formula	space group	system	functional	remark	calculated widest band gap in the vicinity of the Fermi level [eV]	calculated HOMO-LUMO energy gap ΔE$_{HL}$ [eV]
ordered ZnS$_{0.375}$Se$_{0.25}$Te$_{0.375}$	Pm, monoclinic	-	HLE16	-	2.148	2.148
inverse perovskite Sr$_{3}$GeO	Pnma, orthorhombic	-	HSE06	-	0.736	0.736
ordered Cd$_{0.5}$Hg$_{0.25}$Zn$_{0.25}$S	P1, triclinic	neutral Hg vacancy (V$_\text{Hg}$), 32-atom host supercell	PBEsol	doubtful: the moment doesn't fit the electron count, so bands are partly filled on this k-mesh	0.953	0.000
K2RuBr6	C2/m	neutral K vacancy, 36-atom cell	LC-ωPBE	doubtful	5.389	5.389